Crystal & Space group & System & Method & Remark & Classical barrier to electron trapping by the defect in charge state +1, from configuration-coordinate curves [eV] & E$_b$ (Marcus), electron capture, q = +1 [eV] \\
\hline
β-Si3N4 & P63/m & interstitial Ta, net spin 2 μB at charge +1 and 1 μB at charge 0 & HSE06 & such barriers missed their lab check, and real ones can be far lower & 1.10 & 0.81 \\